| formula | system | functional | shortest adsorbate–surface O–Hf distance [Å] | shortest H-bond length, O-H···O, measured from the adsorbate's H to the acceptor O [Å] | largest O-H bond length change, adsorbed minus free molecule [Å] | largest Si-O bond length change, adsorbed minus free molecule [Å] |
|---|---|---|---|---|---|---|
| SiMe3(OH) adsorbed on hydroxylated monoclinic HfO2(-111), with 2.3 terminal OH and 2.3 bridging OH per nm² | undissociated, 0.76 molecules/nm² | r2SCAN+rVV10 | 2.26 | 1.54 | 0.066 | 0.020 |